formula, symmetry, theory, RPA reaction energy for release of solid Se [eV per Se atom]
MgAl2Se4, I-4, the RPA on a reaction (on r2SCAN's orbitals), 1.88